Calculated properties

Formula; Symmetry; Case; Functional; Remark; Enthalpy of formation [eV/atom]
Mn2Co3Si; P6_3/mmc; -; DFT (r2SCAN); -; -0.29
W3TaSe8; P-6m2; -; r²SCAN+D3(BJ); -; -0.68
Zr5Au3; P4/mmm; -; DFT (PBEsol); -; -0.46
Tl2Te5; C2/m; -; BLYP; doubtful: it includes the strain energy of another functional's geometry; -0.05
CdSn3Se2Te2; R3m; -; DFT (PBEsol); -; -0.36
WCoNi2Ge2; P4mm; -; hybrid DFT (HSE06); -; -0.08
Ta3NbSn2O12; P1; -; hybrid DFT (HSE06); -; -2.54
BaOsN3; Pmc2_1; -; DFT (PBEsol); -; -0.25
Mn2Fe5Pt; Imm2; -; DFT (PBEsol); not the ground state; -0.01
YSeS; Cm; -; DFT (PBEsol); -; -1.68
Pb6SSe2Te3; C2/m; -; PET-MAD-S 1.6 (machine-learned potential); -; -0.59
Pb2MgZnS4; Pm; -; MS2; doubtful: it includes the strain energy of another functional's geometry; -0.76
Sn5ZnSe5Te; Pmm2; -; DFT (PBEsol); -; -0.37
Mg4CdSnS6; P2/m; -; SCAN; -; -1.26
Bi5GeS4; I4/m; -; r²SCAN-L; doubtful: it includes the strain energy of another functional's geometry; -0.11
Zr4HfC4; I4/m; -; OFR2; doubtful: it includes the strain energy of another functional's geometry; -0.98
ZrW4Se10; P-3m1; -; hybrid DFT (HSE06); doubtful: it includes the strain energy of another functional's geometry; -0.47
Cs3Ag2I; P4/mmm; -; vdW-DF2; -; -0.83
Nb3Rh; Cmcm; -; hybrid DFT (HSE06); -; -0.30
ZnPd2In; P4/mmm; -; GAM; -; -0.59
RhInCu2; Pmm2; -; DFT (PBEsol); -; 0.00
SrGaF5; Immm; -; PET-MAD-S 1.6 (machine-learned potential); -; -3.48
Zr2Fe3Co; P6_3/mmc; -; MACE-MPA-0 (machine-learned potential); -; -0.26
K2VBr6; Fm-3m; in the ferromagnetic phase; vdW-DF-cx; doubtful: it includes the strain energy of another functional's geometry; -1.65